Computed values

amorphous ternary oxide containing gallium and zinc in a mole ratio of 1 to 1, Zn atom (bonded to 4 O; 2.87 Å from the defect) at interstitial H (charge -1; as H on metal; nearest metals Ga at 1.5 Å, Zn at 2.1 Å, Ga at 2.7 Å, Zn at 2.9 Å and Ga at 3.1 Å) by HSE06 on r2SCAN geometries (remark: such values missed their lab check; a learned potential made the glass; usually not the lowest form at this charge; includes a lasting rearrangement of the glass) -> ⁶⁷Zn NMR quadrupolar coupling parameter C_Q 20.7 MHz
amorphous ternary oxide containing gallium and zinc in a mole ratio of 1 to 5, Zn atom (bonded to 4 O; 3.52 Å from the defect) at an O vacancy (charge +2; the missing O was bonded to 1 Ga and 3 Zn; nearest metals Zn at 1.8 Å, Zn at 2.1 Å, Zn at 2.3 Å, Ga at 2.5 Å and Zn at 3.2 Å) by HSE06 on r2SCAN geometries (remark: such values missed their lab check; a learned potential made the glass) -> ⁶⁷Zn NMR quadrupolar coupling parameter C_Q 22.5 MHz
amorphous In-Zn oxide (In:Zn = 1:2), Zn atom (bonded to 4 O at 1.90 to 2.16 Å), defect-free, quenched sample 6 by HSE06 on r2SCAN geometries (remark: such values missed their lab check; a learned potential made the glass) -> ⁶⁷Zn NMR quadrupolar coupling parameter C_Q -31.4 MHz
amorphous indium gallium zinc oxide with an atomic ratio of In:Ga:Zn = 5:1:6, Zn atom (bonded to 4 O; 3.92 Å from the defect) at an O vacancy with one H 3.2 Å away (charge -1; as H on metal; the missing O was bonded to 1 In, 1 Ga and 1 Zn; the metals nearest to the vacant site are In at 1.7 Å, In at 2.0 Å, In at 2.3 Å, Zn at 2.3 Å and Zn at 3.7 Å) by LAK on r2SCAN geometries (remark: such values missed their lab check; a learned potential made the glass; the structure isn't a minimum in HSE06; metals trap two of the electrons, and in HSE06 such forms are almost never as stable as charge +1) -> ⁶⁷Zn NMR quadrupolar coupling parameter C_Q -18.7 MHz
amorphous indium gallium zinc oxide with an atomic ratio of In:Ga:Zn = 1:3:6, Zn atom (bonded to 4 O; 1.99 Å from the defect) at an O vacancy (charge 0; the missing O was bonded to 1 Ga and 3 Zn; nearest metals Zn at 1.5 Å, Ga at 1.6 Å, Zn at 2.0 Å, Zn at 2.7 Å and Zn at 3.5 Å) by HSE06 on r2SCAN geometries (remark: such values missed their lab check; a learned potential made the glass) -> ⁶⁷Zn NMR quadrupolar coupling parameter C_Q -11.2 MHz
amorphous indium gallium zinc oxide with an atomic ratio of In:Ga:Zn = 2:1:3, Zn atom (bonded to 5 O; to 4 O without the defect; 2.71 Å from the defect) at interstitial H (charge +1; as a hydroxyl; nearest metals In at 2.4 Å, Zn at 2.4 Å, Zn at 2.5 Å, Zn at 2.6 Å and Zn at 2.7 Å) by HSE06 on r2SCAN geometries (remark: such values missed their lab check; a learned potential made the glass) -> ⁶⁷Zn NMR quadrupolar coupling parameter C_Q -26.3 MHz
amorphous ternary oxide containing gallium and zinc in a mole ratio of 5 to 1, Zn atom (bonded to 4 O; 2.87 Å from the defect) at interstitial H (charge +1; as a hydroxyl; nearest metals Ga at 2.4 Å, Ga at 2.4 Å, Ga at 2.8 Å, Zn at 2.9 Å and Ga at 3.0 Å) by HSE06 on r2SCAN geometries (remark: such values missed their lab check; a learned potential made the glass; the sign means little, as η is near 1) -> ⁶⁷Zn NMR quadrupolar coupling parameter C_Q 16.8 MHz
amorphous Ga-Zn oxide (Ga:Zn = 2:1), Zn atom (bonded to 4 O; 2.62 Å from the defect) at interstitial H (charge +1; as a hydroxyl; nearest metals Ga at 2.4 Å, Zn at 2.5 Å, Zn at 2.6 Å, Ga at 2.8 Å and Ga at 3.1 Å) by LAK on r2SCAN geometries (remark: such values missed their lab check; a learned potential made the glass) -> ⁶⁷Zn NMR quadrupolar coupling parameter C_Q 21.2 MHz
amorphous ternary oxide containing indium and zinc in a mole ratio of 1 to 5, Zn atom (bonded to 4 O; 2.50 Å from the defect) at an O vacancy holding two H (charge +2; as one H on metal and a hydroxyl; the missing O was bonded to 2 In and 2 Zn; nearest metals Zn at 1.8 Å, In at 2.4 Å, In at 2.4 Å, Zn at 2.8 Å and Zn at 3.6 Å) by LAK on r2SCAN geometries (remark: such values missed their lab check; a learned potential made the glass; the sign means little, as η is near 1) -> ⁶⁷Zn NMR quadrupolar coupling parameter C_Q -20.5 MHz
amorphous indium gallium zinc oxide with an atomic ratio of In:Ga:Zn = 1:1:2, Zn atom (bonded to 4 O; 3.94 Å from the defect) at an O vacancy (charge 0; the missing O was bonded to 2 In and 1 Ga; nearest metals Ga at 1.5 Å, In at 1.7 Å, In at 2.2 Å, Ga at 3.3 Å and Ga at 3.5 Å) by DFT (r2SCAN) (remark: such values missed their lab check; a learned potential made the glass) -> ⁶⁷Zn NMR quadrupolar coupling parameter C_Q 19.1 MHz, electric-field-gradient (EFG) asymmetry η 0.58
amorphous ternary oxide containing gallium and zinc in a mole ratio of 1 to 2, Zn atom (bonded to 4 O at 1.96 to 2.00 Å), no defects, quench #6 by DFT (r2SCAN) (remark: such values missed their lab check; a learned potential made the glass) -> ⁶⁷Zn NMR quadrupolar coupling parameter C_Q -10.8 MHz, electric-field-gradient (EFG) asymmetry η 0.35
amorphous indium gallium zinc oxide with an atomic ratio of In:Ga:Zn = 2:1:2, Zn atom (bonded to 4 O; 3.15 Å from the defect) at an O vacancy (charge +2; the missing O was bonded to 1 In and 3 Zn; nearest metals Zn at 1.9 Å, Zn at 2.4 Å, Zn at 2.4 Å, In at 2.6 Å and Zn at 3.1 Å) by DFT (r2SCAN) (remark: such values missed their lab check; a learned potential made the glass; the sign means little, as η is near 1) -> ⁶⁷Zn NMR quadrupolar coupling parameter C_Q -14.0 MHz, electric-field-gradient (EFG) asymmetry η 0.94
InGaZnO₄ (amorphous), Zn atom (bonded to 5 O; 3.75 Å from the defect) at an O vacancy with one H 2.3 Å away (charge -1; as H on metal; the missing O was bonded to 3 In and 1 Ga; the metals nearest to the vacant site are In at 1.9 Å, In at 1.9 Å, Ga at 2.1 Å, In at 2.6 Å and Ga at 3.6 Å) by HSE06 on r2SCAN geometries (remark: such values missed their lab check; a learned potential made the glass; it may ionize in a larger cell; metals trap two of the electrons, and in HSE06 such forms are almost never as stable as charge +1) -> ⁶⁷Zn NMR quadrupolar coupling parameter C_Q -17.2 MHz
amorphous ternary oxide containing indium and zinc in a mole ratio of 2 to 1, Zn atom (bonded to 3 O and 1 H; to 4 O without the defect; 1.67 Å from the defect) at interstitial H (charge -1; as H on metal; nearest metals Zn at 1.6 Å, Zn at 1.7 Å, In at 2.9 Å, In at 3.3 Å and Zn at 3.6 Å) by DFT (r2SCAN) (remark: such values missed their lab check; a learned potential made the glass; usually not the lowest form at this charge; includes a lasting rearrangement of the glass) -> ⁶⁷Zn NMR quadrupolar coupling parameter C_Q -10.9 MHz, electric-field-gradient (EFG) asymmetry η 0.65
amorphous In-Zn oxide (In:Zn = 1:1), Zn atom (neighbours O at 1.95, 1.96, 2.05 and 2.18 Å; H at 1.83 Å; nearest metal Zn at 2.76 Å; 1.83 Å from the defect) at an O vacancy with one H 4.6 Å away (charge -1; as H on metal; the missing O was bonded to 3 In and 1 Zn; the metals nearest to the vacant site are In at 1.7 Å, In at 2.3 Å, In at 2.5 Å, In at 2.5 Å and Zn at 3.5 Å) by DFT (r2SCAN) (remark: such values missed their lab check; a learned potential made the glass; it may ionize in a larger cell; metals trap two of the electrons, and in HSE06 such forms are almost never as stable as charge +1) -> ⁶⁷Zn NMR quadrupolar coupling parameter C_Q -11.1 MHz, electric-field-gradient (EFG) asymmetry η 0.81
amorphous indium gallium zinc oxide with an atomic ratio of In:Ga:Zn = 2:1:1, Zn atom (bonded to 4 O; 3.31 Å from the defect) at an O vacancy (charge +2; the missing O was bonded to 1 In, 2 Ga and 1 Zn; nearest metals Ga at 2.1 Å, Ga at 2.3 Å, In at 2.7 Å, Ga at 3.0 Å and Zn at 3.0 Å) by LAK on r2SCAN geometries (remark: such values missed their lab check; a learned potential made the glass; includes a lasting rearrangement of the glass; the sign means little, as η is near 1) -> ⁶⁷Zn NMR quadrupolar coupling parameter C_Q -16.0 MHz
amorphous ternary oxide containing indium and zinc in a mole ratio of 1 to 3, Zn atom (bonded to 4 O; 3.71 Å from the defect) at an O vacancy with one H 3.2 Å away (charge -1; as H on metal; the missing O was bonded to 4 Zn; the metals nearest to the vacant site are Zn at 1.5 Å, Zn at 1.6 Å, Zn at 2.0 Å, Zn at 2.7 Å and Zn at 3.2 Å) by LAK on r2SCAN geometries (remark: such values missed their lab check; a learned potential made the glass; it may ionize in a larger cell; metals trap two of the electrons, and in HSE06 such forms are almost never as stable as charge +1) -> ⁶⁷Zn NMR quadrupolar coupling parameter C_Q -15.9 MHz